We ran WC on NiAlGe (F-43m) (+1.6% [110] uniaxial strain) and found that its electronic density of states near the Fermi level (within about 0.2 eV) is 0.345 states/eV per atom and its mean carrier speed at the Fermi energy is 8.769 10⁵ m/s. When InAl2N3 (P3m1) (-2% uniaxial strain along [0001]) is calculated with r2SCAN meta-GGA, the min. optical phonon freq. at Γ (imag. as negative) is 111.3 1/cm, the mean κ_lat (T = 300 K) is 81.64 W/m·K, the lattice thermal conductivity perpendicular to the c axis at 300 K is 101.8 W/m·K, the c-axis lattice thermal conductivity at 300 K is 41.27 W/m·K and the κ_l,avg (300 K, no isotope scattering) is 82.15 W/m·K.